{"compound": "Rb4Au2O", "space_group": "I4/mmm", "method": "r2SCAN", "basal-plane hole effective mass [m_e]": 1.0}
{"compound": "YNiIr2B2", "space_group": "Cmmm", "method": "r2SCAN", "formation energy per atom [eV atom⁻¹]": -0.70}